Computed values

compound  space group  system  theory  remark  result
clean Si(001)-(2×1) with rebonded SB steps  -  reaction SiH3Cl(g) → SiH2Cl* + H* (dissociative adsorption) at the two atoms of the upper terrace's last dimer (bare Si and bare Si), lateral cell area of 4.73 nm²  transition-state theory on rev-vdW-DF2//r²SCAN+rVV10  r2SCAN+rVV10 missed its lab check on barriers; the steps were kept buckled, though a level form with spins is lower in some methods  log10(k/s⁻¹) from the adsorbed state at 800 °C 10.3; log10(k/s⁻¹) from the adsorbed state at 1000 °C 10.5
polar Pca2₁ phase of ZrO2 with 25 cat.% Ce  -  zero stress, single Zr24Ce8O64 SQS, homogeneous polarization switching via the tetragonal phase  HSE06 on r²SCAN+rVV10 geometries  not checked against measurements; the polar phase is strongly distorted; the path passes a structure below both polar states  ferroelectric switching energy barrier 4.0 meV per formula unit
stepped Mo(110) surface with a single Ta adatom at a close-packed step  -  -  transition-state theory on r²SCAN+rVV10  this method missed its lab check on barriers; the slab's magnetism may be an artefact  single-path hop rate of a step-attached adatom along the step foot at 25 °C 37 s⁻¹; single-path hop rate of a step-attached adatom along the step foot at 100 °C 5400 s⁻¹; single-path hop rate of a step-attached adatom along the step foot at 250 °C 1.5e+06 s⁻¹; single-path hop rate of a step-attached adatom along the step foot at 400 °C 3.6e+07 s⁻¹
Ru  P63/mmc  in tension along [0001], other stresses relaxed  r2SCAN  -  true stress σ at a tensile strain of 1% 5.74 GPa; true stress σ at a tensile strain of 2.5% 13.9 GPa; true stress σ at a tensile strain of 5% 25.9 GPa
a-InGaZnO (In:Ga:Zn = 1:3:2)  -  Zn atom (bonded to 4 O; 2.61 Å from the defect) at interstitial H (charge -1; as a hydroxyl; nearest metals Ga at 2.4 Å, Zn at 2.6 Å, In at 3.0 Å, Ga at 3.1 Å and Zn at 3.3 Å)  LAK on r²SCAN geometries  such values missed their lab check; a learned potential made the glass; metals trap two of the electrons, and in HSE06 such forms are almost never as stable as charge +1; includes a lasting rearrangement of the glass  ⁶⁷Zn quadrupole coupling C_Q (eQV_zz/h) 15.0 MHz
a-InGaZnO (In:Ga:Zn = 2:1:1)  -  metal with a share of the trapped electrons at interstitial H (charge -1; with two electrons trapped on metals)  HSE06 on r²SCAN geometries  such values missed their lab check; a learned potential made the glass; some sites may ionize in a larger cell; some sites aren't minima in HSE06; most sites include a lasting rearrangement of the glass; most sites are probably less stable than at charge +1  absolute ⁷¹Ga C_Q (mean of 5 sites where that metal is Ga) 20.8 MHz; minimum absolute ⁷¹Ga quadrupolar coupling constant C_Q among 5 sites where that atom is Ga 14.8 MHz; absolute ⁷¹Ga C_Q (highest of 5 sites where that metal is Ga) 36.4 MHz; 1σ spread of the ⁷¹Ga NQCC (C_Q, absolute value) across 5 Ga-occupied sites 8.9 MHz
IrF6(a) + BH2(a) → IrF5(a) + BH2F(a) on an Ir(111) surface  -  -  optB88-vdW//rev-vdW-DF2  the same calculation in rev-vdW-DF2 missed its lab check; a reactant or product has no intact minimum; further bonds break past the saddle  E_act vs. separately adsorbed reactants 0.39 eV
wurtzite-type Al0.67Sc0.33N with gallium substituted on 50% of the cation sites  -  unstressed, one Ga24Sc16Al8N48 SQS, +P to −P along the lowest unconstrained path located, 48 f.u. switched  PBEsol  not checked against measurements  ferroelectric switching energy barrier 74.5 meV per formula unit
Ta  Im-3m  in tension along [221], other stresses relaxed  RPBE  past the first instability in r2SCAN  true stress σ at a tensile strain of 22.5% 21.9 GPa; true stress σ at a tensile strain of 25% 23.2 GPa; true stress σ at a tensile strain of 27.5% 24.1 GPa; true stress σ at a tensile strain of 30% 24.3 GPa; true stress σ at a tensile strain of 32.5% 23.9 GPa; true stress σ at a tensile strain of 35% 22.7 GPa
S substituting for Co at the coincidence interface of Si-terminated CoSi2(111) with Si-terminated 3C-SiC(111)  -  solute on the most compressed Co site, one per 1.10 nm², 9:13 cell match, 13.9° rotation, SiC strain 1.5% and 1.5%  r2SCAN  not checked against measurements; an idealized interface, with no sites tried inside the SiC  E_seg relative to a substitutional site in bulk CoSi2 (negative if bound) 0.68 eV
hydroxylated α-Al2O3 substrate, (0001) face, bridging OH site density 15.3 nm⁻²  -  reaction O-H* + SiMe3(NMe2) → O-SiMe3* + HNMe2 (first ligand exchange), lateral cell area of 1.37 nm²  ωB97M-V//r²SCAN+rVV10  r2SCAN+rVV10 missed its lab check on barriers; a higher saddle may lie on the way; a lower path may exist; includes a rearrangement after desorption; no saddle was found; the by-product is still bonded  overall activation energy, largest rise from any state to a later one, with desorption included 1.99 eV
ordered In0.125Al0.875N  No. 8  arsenic in an interstitial position, atomically ordered alloy  G0W0@r²SCAN + r²SCAN relaxation energies  a lower state may be missing; not converged with the cell's size; the host's gap may be too narrow; not checked against measurements  charge-state transition level (0/-) referenced to the VBM 3.32 eV
*Mo(C6H6)(NH3) → *Mo(C6H6) + *NH3 on β-Mo2N(001) (Mo/N-terminated)  -  -  harmonic transition-state theory on r²SCAN+rVV10//rev-vdW-DF2  the same calculation in rev-vdW-DF2 missed its lab check on barriers; close to its periodic image, so may depend on the cell's size  log10 k_fwd (s⁻¹) at 200 °C 5.4; log10 k_fwd (s⁻¹) at 300 °C 6.7; log10 k_fwd (s⁻¹) at 400 °C 7.6
zircon-type HfSiO4  -  hydrogen in an interstitial position paired with a nitrogen dopant on an oxygen site, charge -1, spin 1/2, about C1 symmetry, nucleus: O with 1 Si at 1.61 Å and 2 Hf at 2.18 to 2.19 Å, 2.19 Å from the atom with the most spin  PBEsol on HSE06 geometries  this charge is never the stable one; not a gapped ground state in this method  ¹⁷O Fermi contact term 5.21 MHz; b(¹⁷O) in A∥ = a + 2b -0.65 MHz; N↑ − N↓ in the atom's Voronoi cell 0.026 electrons
Cu4O3  No. 70  -  rev-vdW-DF2  open d shells are described poorly without a U  shortest Cu-Cu interatomic distance 2.943 angstrom; shortest Cu-O interatomic distance 1.837 angstrom; shortest O-O interatomic distance 2.580 angstrom
fragmentation of surface-bound Co(CO)3(NO) into surface-bound Co(CO)3 and NO on silicon-terminated CoSi2(111) with 16.1 predeposited silicon atoms per square nanometer  -  lateral cell area: 1.12 nm²  rev-vdW-DF2  this method puts whole depositions too far uphill  reaction energy for separately adsorbed reactants and products 0.36 eV
a-InGaZnO4 at a low density of 4.75 g/cm³  -  In atom (bonded to 5 O; to 6 O without the defect; 2.62 Å from the defect) at an O vacancy holding two H (charge +2; as one H on metal and a hydroxyl; the missing O was bonded to 2 In, 1 Ga and 1 Zn; nearest metals Zn at 2.0 Å, Ga at 2.1 Å, In at 2.6 Å, In at 2.7 Å and Ga at 3.3 Å)  HSE06 on r²SCAN geometries  such values missed their lab check, which had only other elements; a learned potential made the glass; the sign means little, as η is near 1  ¹¹⁵In NQCC (C_Q) 227 MHz
hexagonal BN  -  nitrogen–boron divacancy, at the measured lattice, charge -1, spin 1/2, about C2v symmetry, nucleus: B with 3 N at 1.39 to 1.47 Å, 1.39 Å from the atom with the most spin, mean of 2 alike  HSE06  in a test radical the isotropic part was over 25% off the all-electron value  isotropic ¹¹B hyperfine coupling constant -8.39 MHz; axial part b of the boron-11 hyperfine tensor (where A∥ = a + 2b) 3.33 MHz
2H-MoS2  P63/mmc  N on S's site next to P on S's site, 2H polytype, at the measured lattice, charge 0, atom: N with 3 Mo at 2.00 Å and 1 P at 2.02 Å, part of the defect  r²SCAN ΔSCF  such values missed their lab check  N 1s core-level binding energy shift relative to substitutional N on the S site in charge state -1 2.16 eV; initial-state term of ΔE_B(N 1s) (reference: N on the S site, defect charge -1) 2.08 eV; core-hole screening contribution to the N 1s binding-energy shift with respect to substitutional N_S with charge -1 0.08 eV
bulk GaAs (F-43m) in which Ge substitutes for 6.25% of the Ga (N_Ge = 1.4×10²¹ cm⁻³)  -  neutral dopants in a periodic supercell, undoped r2SCAN lattice parameters, without SOC  HSE06 on r²SCAN geometries  this method missed its lab check; the sampled k-points may miss some valleys  blue shift of the absorption edge of the undoped host at the same electron concentration in jellium 0.875 eV; conductivity effective mass of the undoped host with an equal electron concentration in jellium 0.233 m_e; unscreened Drude plasma energy with the dopants replaced by jellium at the same free-electron density 2.85 eV
amorphous HfO2  -  one Ar atom, at one cell's lowest site, centred 2.24 Å from the nearest atom of the undisturbed glass, closest contact Ar to O 2.58 Å, at rest  r²SCAN+rVV10  a learned potential made the glass  highest harmonic normal-mode frequency of the gas species with the glass network fixed 260 cm^-1; harmonic vibrational frequency of the guest's 2nd highest mode with the glass atoms frozen 180 cm^-1; ω_harm of the guest (3rd highest mode, fixed host) 120 cm^-1
gaseous InH(OH)  -  name: hydrido(hydroxo)indium  B2GP-PLYP-D3(BJ)//ωB97X-D3(BJ)  not checked against measurements  VIE 8.07 eV; adiabatic ionization energy 7.10 eV; vertical electron affinity (VEA) 1.28 eV; adiabatic electron affinity E_ea 1.70 eV; VDE of the anion 2.08 eV
gaseous dicarbonyl(cyclopentadienyl)cobalt (CoCp(CO)2)  -  O atom (bonded to C; one of 2 alike), isolated molecule  r²SCAN ΔSCF on r²SCAN+rVV10 geometries  -  oxygen 1s ionisation energy referred to the vacuum level and calibrated against one measured line 539.02 eV; ΔBE(O 1s) vs. gas-phase H2O (reference O bonded to 2 H) -0.88 eV; initial-state O 1s chemical shift referenced to O bonded to 2 H atoms in the free H2O molecule 1.57 eV; final-state contribution to the O 1s core-level shift relative to O bonded to 2 H in gas-phase H2O -2.45 eV
CH3NCH(a) → CH2NCH(a) + H(a) on the Si-terminated (111) face of NiSi2  -  -  harmonic transition-state theory on rev-vdW-DF2  this method missed its lab check on barriers; the surface itself rearranges  base-10 logarithm of the per-site reverse rate constant in s⁻¹ at 300 °C and unit coverages 6.9